DFT results

compound  case  functional  remark  result
dissociation of adsorbed O3 into adsorbed O2 and O on Ru(0001) with 1.3 preadsorbed Cp ligands per nm²  simulation cell of 1.59 nm² in the surface plane  harmonic transition-state theory on r2SCAN+rVV10//rev-vdW-DF2  the same calculation in rev-vdW-DF2 missed its lab check on clean surfaces' barriers; an adsorbed state may be short-lived; it may split as it lands; no saddle, as the path falls straight to the products; may be too fast, as any rise to the separated fragments isn't counted; a reactant or product has no intact minimum; further bonds break past the saddle  log10 of the backward rate constant in s⁻¹ (300 °C, per site at unit coverages) -16.3
splitting of chemisorbed SiClI3 into adsorbed SiI3 and a chlorine adatom on Si-terminated C54-type TiSi2(111)  -  harmonic transition-state theory on RPBE//rev-vdW-DF2  only an estimate, as no saddle converged  log10 of the backward rate constant in s⁻¹ (300 °C, per site at unit coverages) 2.1; log10 of the reaction probability per collision from the gas (300 °C) -12.6
the reaction Mo(C2H5)Cl4* + H* → MoCl4* + C2H6* on Mo(110)  -  harmonic transition-state theory on r2SCAN+rVV10//rev-vdW-DF2  the same calculation in rev-vdW-DF2 missed its lab check on barriers; only an estimate, as no saddle converged; a reactant or product has no intact minimum; further bonds break past the saddle  log10 of the backward rate constant in s⁻¹ (300 °C, per site at unit coverages) -4.1
MoO2(NH)Br* dissociation to MoO2Br* + NH* on β-Mo2N(001) (Mo/N termination)  -  harmonic transition-state theory on RPBE//rev-vdW-DF2  -  log10 of the backward rate constant in s⁻¹ (300 °C, per site at unit coverages) 5.0
the reaction SiICH3* → SiCH3* + I* on Si-terminated tetragonal MoSi2(112)  -  harmonic transition-state theory on RPBE//rev-vdW-DF2  the surface itself rearranges; the saddle is mainly another motion than the bond's breaking  log10 of the backward rate constant in s⁻¹ (300 °C, per site at unit coverages) 7.2
elementary step SiI3CH2CHCH2* → SiI2CH2CHCH2* + I* at the Co/Si-terminated (100) surface of CoSi  -  harmonic transition-state theory on r2SCAN+rVV10//rev-vdW-DF2  the same calculation in rev-vdW-DF2 missed its lab check on barriers; a pose with a barely broken bond is lower; the slab's lower magnetic state isn't used  log10 of the backward rate constant in s⁻¹ (300 °C, per site at unit coverages) -3.4
elementary step SiHCl3* → SiCl3* + H* at the Co/Si-terminated (110) surface of CoSi2  -  harmonic transition-state theory on r2SCAN+rVV10//rev-vdW-DF2  the same calculation in rev-vdW-DF2 missed its lab check on barriers; it probably has a faster way to split; no saddle was found on the path  log10 of the backward rate constant in s⁻¹ (300 °C, per site at unit coverages) 3.8; log10 of the reaction probability per collision from the gas (300 °C) -0.1
reaction Al(CH3CH(CH2)CH3)(hfac)* → Al(CH3CH(CH2)CH3)* + hfac* on Al-terminated θ-CuAl2(001)  hfac: hexafluoroacetylacetonate  harmonic transition-state theory on r2SCAN+rVV10//rev-vdW-DF2  the same calculation in rev-vdW-DF2 missed its lab check on barriers; the surface itself rearranges; the barrier may be too low, as DFT didn't follow the whole path  log10 of the backward rate constant in s⁻¹ (300 °C, per site at unit coverages) 5.2
hfac* + HCOOH* → Hhfac* + HCOO* on Ir(111)  Hhfac: hexafluoroacetylacetone (enol), hfac: hexafluoroacetylacetonate  harmonic transition-state theory on rev-vdW-DF2  this method missed its lab check on barriers  log10 of the backward rate constant in s⁻¹ (300 °C, per site at unit coverages) 8.8
step Si2H6* + Cl* → SiH3SiH2* + HCl* on TaSi2(10-12) with Si termination  -  harmonic transition-state theory on rev-vdW-DF2  this method missed its lab check on barriers; a lower path, on which other bonds change too, may exist  log10 of the backward rate constant in s⁻¹ (300 °C, per site at unit coverages) 3.4
reaction Rh(C2H4)2(acac)* + O* → Rh(C2H4)2* + CH3C(O)2CHC(CH3)O* on Rh(211)  acac: acetylacetonate  harmonic transition-state theory on optB88-vdW//rev-vdW-DF2  the same calculation in rev-vdW-DF2 missed its lab check on barriers; a pose with a barely broken bond is lower; only an estimate, as no saddle converged  log10 of the backward rate constant in s⁻¹ (300 °C, per site at unit coverages) 3.8
CNH* → NH* + C* on Si-terminated NbSi2(10-12)  -  harmonic transition-state theory on rev-vdW-DF2  this method missed its lab check on barriers; the surface itself rearranges  log10 of the backward rate constant in s⁻¹ (300 °C, per site at unit coverages) -2.0
step TiHBr3* + H* → TiBr3* + H2* on Al3Ti(110) with Al termination  -  harmonic transition-state theory on r2SCAN+rVV10//rev-vdW-DF2  the same calculation in rev-vdW-DF2 missed its lab check on barriers; may include the slab's own magnetism; the program warned about an electronic state; the saddle is only one stage's, and another may be higher; DFT didn't follow the whole path  log10 of the backward rate constant in s⁻¹ (300 °C, per site at unit coverages) 6.3
elementary step Zn(C2H5)Cl* + * → ZnCl* + C2H5* on Ni(111)  -  harmonic transition-state theory on rev-vdW-DF2  this method missed its lab check on barriers; only an estimate, as no saddle converged; a reactant or product has no intact minimum  log10 of the backward rate constant in s⁻¹ (300 °C, per site at unit coverages) 6.7
reaction CNH2(a) → CNH(a) + H(a) on PtSi(011), Si termination, b < a < c axis convention  -  harmonic transition-state theory on RPBE//rev-vdW-DF2  -  log10 of the backward rate constant in s⁻¹ (300 °C, per site at unit coverages) 3.5